Computed values

strained cells' stresses (r2SCAN+rVV10) predicts that BiRhTe (space group P2$_{1}$3, #198) has a longitudinal elastic stiffness given to AMSET of 190 GPa.
a fit to the RPA's screening (on r2SCAN's bands) gives CdAlSbS (space group R3m, #160) an inverse range of the dielectric screening of 1.17 Å⁻¹.
r2SCAN+rVV10 gives AgZnInTe$_{3}$ (space group C222$_{1}$, #20) a bulk modulus K of 47 GPa.
r2SCAN meta-GGA predicts that HfPd$_{6}$Sn (space group Fm-3m, #225) has a density of 12.24 g cm⁻³, an E$_{compound}$ − E$_{competing}$ phases of 33 meV/atom, a cohesive energy per atom of 4.94 eV per atom and a density of states at the Fermi level of 0.18 per eV per atom.
HSE06 hybrid DFT predicts that Zn2TeS (space group Cm) has a calculated lowest direct bandgap of 2.10 eV.
r2SCAN+rVV10 predicts that a (11-20)-oriented surface of MgCdTeSe (space group R3m, #160) has an E$_{surf}$ of 0.43 J/m².
r2SCAN meta-GGA gives C15 MgCu$_{2}$ a ρ(300 K) of 4.7 micro-ohm cm. In experiments on it, the resistivity is 5.24 μΩ cm (298 K).
AMSET (on HSE06's bands) predicts that SbSe2 (space group C2/m) has a photodiode electron mobility μ$_{n}$ of 66.4 cm2/V·s and a μ$_{p}$ in the photodiode of 88.2 cm2/V·s.
r2SCAN meta-GGA gives the (102) surface of BeGaAlTe4 (space group I-4) an E$_{surf}$ of 0.44 J/m².
r2SCAN, at 300 K with vibrations predicts that Zr$_{4}$InC$_{2}$ (space group Cmcm, #63) has a r2SCAN volume at 300 K including vibrational effects of 17.56 Å3/atom.
r2SCAN meta-GGA predicts that Ba$_{3}$P$_{14}$ (space group P2$_{1}$/c, #14) has a magnetic moment per atom of 0.00 μB/atom.
Boltzmann equation in r2SCAN+U, with F's mass set to 300 gives Fe(SeO$_{3}$)F (space group P2$_{1}$/c, #14) (temperature: 300, mass of: F, mass: 300.0) (remark: without scattering by spins) a b-axis κ$_{L}$ at 300 K (r2SCAN+U, phonon BTE, one element's mass altered) of 3.34 W/(m·K) and a κ$_{L}$ along c at 300 K (r2SCAN+U BTE, modified mass for one element) of 3.29 W/(m·K).
r2SCAN meta-GGA predicts that Y8InS4 (space group I4/m) has an electron–phonon coupling constant times mean square phonon energy (r2SCAN, including any spin–orbit correction) of 64 meV² and an α²F-weighted log-average phonon energy from r2SCAN, including any correction for SOC of 14.2 meV.
r2SCAN, from the optical spectrum gives Ti$_{2}$FeSi$_{2}$ (space group C2/m, #12) (wavelength: 633, thickness: 10) a plasma frequency of the conduction electrons of 2.26 eV.
r2SCAN meta-GGA predicts that a (001)-oriented surface of stannite Ag$_{2}$CdGeSe$_{4}$ has an ionisation energy of 5.24 eV.
r2SCAN+rVV10 predicts that CuNiS2 (space group P3m1) has a bulk modulus K of 102 GPa.